DFT results

amorphous In-Ga-Zn oxide (In:Ga:Zn = 1:2:1), Ga atom (bonded to 4 O; 2.37 Å from the defect) at interstitial H (charge -1; as a hydroxyl; nearest metals Ga at 2.4 Å, Ga at 2.5 Å, In at 3.1 Å, Ga at 3.3 Å and Ga at 3.3 Å) by LAK on r2SCAN geometries (remark: such values missed their lab check; a learned potential made the glass; metals trap two of the electrons, and in HSE06 such forms are almost never as stable as charge +1; includes a lasting rearrangement of the glass) → ⁷¹Ga QCC (C_Q) -8.7 MHz
ZrO2(001) (monoclinic, clean surface), etch step *Zr + *OH + HCl(g) → *Zr-Cl + H2O(g) (HCl turning OH into H2O; once the site has reacted with 1 HCl), simulation box with 1.07 nm² in-plane area by rev-vdW-DF2//r2SCAN+rVV10 (remark: not checked against measurements; the reference surface relaxed to a lower form; the surface is metastable, as it has a lower form) → adsorption energy E_ads before reaction (negative = exothermic) -0.54 eV, ΔE_rxn with reactants and products at infinite separation -0.12 eV, E(adsorbed products) − E(separated reactants) -0.21 eV